First-principles data

crystal; space group; method; resistivity times mean free path, ρλ (along c) [10⁻¹⁶ Ω m²]
La1 Os2 Si2; I4/mmm; r2SCAN meta-GGA; 10.13
MgLaPd2Ga; I-4m2; r2SCAN meta-GGA; 19.23